We ran r²SCAN+rVV10 on P3121 Te(10-10) on P42/mnm GeO2(100) and found that its ideal work of separation (W$_{sep}$) is 0.33 J/m^2, its smallest cross-interface atomic separation is 3.15 Å and its interface dipole is -0.89 eV.
When SrCaSi(100)/TiS$_{2}$(0001) is calculated with r²SCAN+rVV10, the ideal work of separation (W$_{sep}$) is 1.33 J/m^2, the smallest cross-interface atomic separation is 2.72 Å and the interface dipole is -3.72 eV.